Formula	Case	Theory	Remark	Result
coherent rutile TiO2/ZrO2 multilayer with periodic (001) stacking	3 and 3 cation planes in turn, stress-free, space group Amm2	HSE06 on r²SCAN+rVV10 geometries	not checked against measurements	calculated band gap 3.9 eV
wurtzite GaN:Sc with 16.7% cation substitution and Sc columns running along the c axis	stress: 0, cell: Ga40Sc8N48, polarization switching: homogeneous, path: via layered hexagonal	HSE06 on r²SCAN+rVV10 geometries	-	calculated band gap (at the transition state) 2.8 eV
BaZrO3 in its perovskite form	film orientation: (111), biaxial strain: -2%, SG: P-1	DD-PBE0 on r²SCAN+rVV10 geometries	not checked against measurements; its symmetry isn't settled	calculated band gap 5.1 eV
scandium-doped wurtzite AlN (25% of cation sites)	(0001) layer biaxially strained by -1%, one Al36Sc12N48 quasirandom cell, no configurational averaging	HSE06 on r²SCAN+rVV10 geometries	this method missed its lab check	calculated band gap (counting any defect levels) 5.0 eV
polar orthorhombic (space group No. 29) HfO2 with Zr on 50% of cation sites, the dopants arranged to fill adjacent cation planes normal to c in turn	mechanically free, Hf16Zr16O64 cell, homogeneous polarization reversal along the pathway through the tetragonal polymorph	HSE06 on r²SCAN+rVV10 geometries	-	calculated band gap (at the transition state) 6.0 eV
rutile phase of TiO2	Imma phase under +1% (110) epitaxial strain	HSE06 on r²SCAN+rVV10 geometries	not checked against measurements; its symmetry isn't settled	calculated band gap 3.4 eV
polar orthorhombic (space group No. 29) HfO2 with Ce on 6.25% of cation sites, the dopants arranged to fill adjacent cation planes normal to c in turn	σ = 0, Hf30Ce2O64 supercell	HSE06 on r²SCAN+rVV10 geometries	not checked against measurements	calculated band gap (counting any defect levels) 4.0 eV
Pbcn-Hf0.5Zr0.5O2 containing 3.12 at.% Ga (cation basis) and 1.56 at.% F (anion basis)	fully relaxed, single Zr16Hf15GaO63F SQS	r2SCAN	not checked against measurements	calculated band gap (counting any defect levels) 4.9 eV
α-PbO2-type TiO2 with 1 Gd for Ti and 1 F for O in 8 formula units	lowest arrangement found, stress-free, space group P1	HSE06 on r²SCAN+rVV10 geometries	not checked against measurements; the α-PbO2-type cell is partly reconstructed; the α-PbO2-type cell's phonons weren't tested; 4f levels left out	calculated band gap 4.3 eV
wurtzite GaN with Lu on 16.7% of the cation sites	(0001) film at 0% biaxial strain, one quasi-random Ga40Lu8N48 cell, uniform polarization reversal through the layered hexagonal structure	HSE06 on r²SCAN+rVV10 geometries	-	calculated band gap (at the transition state) 2.9 eV
Al-doped tetragonal (P42/nmc) HfO2 with Al on 18.8% of cation sites and compensating vacancies on 4.69% of O sites	fully relaxed, single Hf26Al6O61 SQS	PBEsol	not checked against measurements; the tetragonal cell is distorted, and is tetragonal only on average	calculated band gap (counting any defect levels) 4.0 eV
polar orthorhombic (Pca21) ZrO2 with Al on 6.25% of the cation sites, Ge on 3.12% of the cation sites and compensating vacancies on 1.56% of the O sites	stress-free, one quasi-random Zr29Al2GeO63 cell, lowest unconstrained path found for polarization reversal in 32 formula units	HSE06 on r²SCAN+rVV10 geometries	the polar phase is strongly distorted	calculated band gap (at the transition state) 4.8 eV
polar Pca2₁ phase of Hf0.5Zr0.5O2 with 12.5 cat.% La and compensating vacancies on 3.12% of O sites	(001) layer biaxially strained by 0%, one Hf14Zr14La4O62 quasirandom cell, no configurational averaging	PBEsol	not checked against measurements	calculated band gap (counting any defect levels) 3.7 eV
vertical stack of monolayer SnS2 (top) and polar monolayer CuInP2Se6 (bottom)	√3×√3 overlayer rotated by 30° on a 1×1 polar layer strained to match it, the polar layer's out-of-plane polarization pointing into SnS2, which sits on the side holding the Cu	HSE06 on r²SCAN+rVV10 geometries	not checked against measurements	calculated band gap 1.1 eV
rocksalt-structured Al0.67Sc0.33N with substitutional B at a cation fraction of 4.17%	fully relaxed, single Al30Sc16B2N48 SQS	r²SCAN+rVV10	the same calculation in HSE06 missed its lab check	calculated band gap (counting any defect levels) 1.9 eV
antipolar orthorhombic (Pbca) Hf0.5Zr0.5O2 with Y on 9.38% of the cation sites and P on 9.38% of the cation sites	stress-free, one quasi-random Hf13Zr13Y3P3O64 cell	PBEsol	not checked against measurements	calculated band gap (counting any defect levels) 3.5 eV
Y-Ta co-doped m-HfO2 (P21/c), 12.5 cat% Y and 12.5 cat% Ta	fully relaxed, single Hf24Y4Ta4O64 SQS	HSE06 on r²SCAN+rVV10 geometries	not checked against measurements	calculated band gap (counting any defect levels) 5.0 eV
Ca/Zr co-doped rocksalt GaN with 8.33% Ca and 8.33% Zr on the cation sites	fully relaxed, single Ga40Ca4Zr4N48 SQS	r²SCAN+rVV10	the same calculation in HSE06 missed its lab check	calculated band gap (counting any defect levels) 2.2 eV
indium-doped wurtzite Al0.83Sc0.17N (8.33% of cation sites)	zero stress, one Al36Sc8In4N48 SQS supercell, coherent switching path through the planar layered-hexagonal structure	HSE06 on r²SCAN+rVV10 geometries	-	calculated band gap (at the transition state) 3.5 eV
Zr-doped polar orthorhombic HfO2 (Pca2₁) with Zr on 25% of cation sites	fully relaxed, single Hf24Zr8O64 SQS	HSE06 on r²SCAN+rVV10 geometries	-	calculated band gap (counting any defect levels) 5.8 eV
Tm-substituted m-phase ZrO2 (P21/c) with a Tm cation fraction of 18.8% and a compensating O-vacancy fraction of 4.69%	fully relaxed, single Zr26Tm6O61 SQS	r2SCAN	not checked against measurements; the monoclinic phase is strongly distorted; 4f levels left out	calculated band gap (counting any defect levels) 4.2 eV
antipolar orthorhombic (Pbca) ZrO2 with Si on 12.5% of the cation sites, with the dopants clustered on neighbouring sites	σ = 0, Zr28Si4O64 supercell	r²SCAN+rVV10	not checked against measurements	calculated band gap (counting any defect levels) 3.9 eV
polar orthorhombic (Pca21) Hf0.5Zr0.5O2 with Ba on 6.25% of the cation sites and compensating vacancies on 3.12% of the O sites	(001) film at +2% biaxial strain, one quasi-random Hf15Zr15Ba2O62 cell	HSE06 on r²SCAN+rVV10 geometries	not checked against measurements	calculated band gap (counting any defect levels) 5.2 eV
polar orthorhombic (Pca21) HfO2 with Y on 3.12% of the cation sites and Ta on 3.12% of the cation sites	stress-free, one quasi-random Hf30YTaO64 cell, lowest unconstrained path found for polarization reversal in 32 formula units	HSE06 on r²SCAN+rVV10 geometries	-	calculated band gap (at the transition state) 5.4 eV